At the a calculation of effective masses (r2SCAN on HSE06's structure, without spin-orbit coupling) level, monoclinic KNbSI4 [C2, monoclinic] shows a m*_DOS,e of 3.93 mₑ, a m*_DOS,h of 6.75 mₑ, an avg. mh* of 1.83 mₑ, a smallest splitting between the lowest and next conduction bands near the conduction band minimum of 0.48 eV, an electron effective mass in the lightest direction of 0.67 mₑ and an effective electron mass mn* in the direction of largest mass of 15.43 mₑ.
At the r2SCAN, of the electrons alone, at long wavelengths level, ScAl3N4 [Amm2] shows a linear birefringence of 0.024 and a n of 2.218.
According to HSE06, BaZn2O3 [Cmc21] has a volume of 15.0 Å³/atom.
According to r²SCAN, rhombohedral Ir-Au compound Ir3Au [R-3m, rhombohedral] has a compression modulus of 296 GPa.